{"formula": "clean Cu(111)", "case": "reaction HfCp(NMe2)3 → C11H22HfN3* + H* (by C-H scission; HfCp(NMe2)3 = (cyclopentadienyl)tris(dimethylamido)hafnium) at a full inhibitor layer of 1,3-dimethylimidazol-2-ylidene (bound by IMe → C5H7N2* + ½ H2; 3.4 per nm²), less one molecule per cell,, cell footprint 1.48 nm², gas pressure set to 10 Pa", "xc": "transition-state theory on optB88-vdW//r²SCAN+rVV10", "remark": "not checked against measurements; a higher saddle may lie on the way; an unconfirmed saddle; the inhibitors move aside, over an unknown barrier; with estimated vibrations", "Arrhenius activation energy of the reaction from the adsorbed state at 250 °C [eV]": 1.69, "base-10 logarithm of the unimolecular rate constant from the adsorbed state in s⁻¹ at 250 °C": -3.5, "decadic logarithm of the reaction probability per incident molecule at 250 °C": -13.0}
{"formula": "amorphous SiO2 surface with an OH density of 4.1 nm⁻²", "case": "reaction PH2(tBu) → C4H10P* + H* (by P-H scission, with the H going to the surface's O, opening one of the surface's Si-O bonds; PH2(tBu) = (tert-butyl)phosphine), cell footprint 1.45 nm², gas pressure set to 10 Pa", "xc": "transition-state theory on r²SCAN+rVV10", "remark": "this method missed its lab check on sticking probabilities; a lower path may exist; one patch of a glass that a learned potential made; the slab has a lower form; with estimated vibrations", "Arrhenius activation energy of the reaction from the adsorbed state at 250 °C [eV]": 2.48, "log10 of the forward prefactor in s⁻¹ at 250 °C, with the adsorbed state as the initial state": 11.2, "base-10 logarithm of the unimolecular rate constant from the adsorbed state in s⁻¹ at 250 °C": -12.7, "log10 k_r (reverse reaction, k_r in s⁻¹) at 250 °C": 1.5, "log10 of the one-way (forward) rate per site in s⁻¹ at 250 °C, with no reverse reaction": -18.0}